First-principles data

At the HSE level, Cu2CdGeTe2S2 (C2) shows an atomic volume of 24.2 Å^3/atom. According to r²SCAN, ordered Sr0.5Ca0.5CO3 (Pmc2_1, No. 26) has a bulk modulus K of 77 GPa. At the r²SCAN level, Rb2LiRuH6 (P-3m1, No. 164) shows a mass density of 3.04 g/cm^3, an energy above the convex hull of competing phases of 65 meV/atom and a cohesive energy (E_coh) of 2.63 eV per atom. According to a photovoltaic cell's simulation (drift-diffusion, with HSE06's gap and AMSET on r2SCAN's bands), Ba3In2O6 (I4/mmm, No. 139) has a η_cell under lamp irradiation of 0.88 %, a fill factor (FF) under the lamp of 80 %, a short-circuit responsivity under the lamp spectrum of 11 mA/W and an open-circuit voltage under lamp illumination of 0.99 V. At the r²SCAN level, MnGaAl3 (Imma, No. 74) shows a formation energy per atom of -0.08 eV per atom. According to the RPA on the spins' coupling (on r2SCAN+U's orbitals), perovskite NdCrO3 has a RPA energy difference ΔE = E(AFM) − E(FM) of -50 meV per magnetic atom and a single-anion-mediated magnetic coupling from the RPA of -8.3 meV. At the an optimally tuned hybrid (PBE-based, with a spin-orbit correction) level, Ba8Bi4O17 (Cm, No. 8) shows a computed direct–fundamental bandgap difference (optimally tuned hybrid functional) of 0.00 eV. According to r²SCAN, LiSm2Ir2 (Immm) has a mass density of 11.11 g/cm^3, an energy above the convex hull of competing phases of -23 meV/atom and an electronic DOS g(EF) of 0.41 per eV per atom. According to r²SCAN, MnPdSb6 (C2/m, No. 12) has a formation energy per atom of -0.17 eV per atom. According to r2SCAN+rVV10, the Gd2CdSe4 (111) surface (Fd-3m, No. 227) has a surface energy of 0.71 J m⁻². At the GGA-PBEsol level, Y2AuS (Cmcm, No. 63) shows a mass density of 7.67 g/cm^3, an energy above the convex hull of competing phases of 17 meV/atom and an electronic DOS g(EF) of 0.52 per eV per atom. According to r²SCAN, K2PbIn2O6 (Cmcm, No. 63) has a formation energy per atom of -1.62 eV per atom.